V2Ni3(001) surface (Cmcm), thickness t = 4.1 Å | r2SCAN (remark: doubtful: it includes the strain energy of another functional's geometry) | γ_surf: 2.4 J m⁻²